Calculated properties

crystal	space group	system	theory	volume per atom [Å³ per atom]
Rb₂CuAgHfTe₄	C222	at 2 GPa	PET-OMat-S (machine-learned potential)	31.7
TiMoCo₆	P6̄m2	-1% biaxial strain in the (0001) plane	SevenNet-l3i5 (machine-learned potential)	11.4
Zr4FeGa	P4/mcc	-	PET-OMat-S (machine-learned potential)	19.8
Mn₂Cr₃AlS₈	R3̄m	-	PET-OMat-S (machine-learned potential)	18.6